DFT results

[G0W0@r²SCAN] Y2AgHg [Fm-3m, No. 225]: G0W0 quasiparticle lifetime of electrons 2 eV above the Fermi level = 3.6 fs, single-shot GW inelastic MFP of excited electrons at 2 eV = 1.7 nm, single-shot GW inelastic MFP of excited electrons at 5 eV = 0.4 nm, inelastic lifetime τ of 2 eV holes in the G0W0 approximation = 2.3 fs, hole IMFP at 2 eV (G0W0) = 1.9 nm